At the r²SCAN+rVV10 level, free-standing 2H-MoSe₂ monolayer with an Al interstitial inside the layer (remark: its charges may be different centres) shows a favored charge state with the Fermi energy at the gap centre of 0.00 e.

At the HSE level, lanthanum replacing molybdenum in molybdenite (molybdenum(IV) sulfide) (P6₃/mmc) (each chemical potential set to the energy per atom of the pure element) (remark: not converged with the cell's size; a hybrid suits this metal reservoir poorly; not checked against measurements) shows a preferred defect charge q with the electron chemical potential at mid-gap of -1 e.

According to rev-vdW-DF2, interstitial Ru inside the layer in free-standing monolayer 2H-WS2 (remark: its charges may be different centres) has a favored charge state with the Fermi energy at the gap centre of 0.00 e.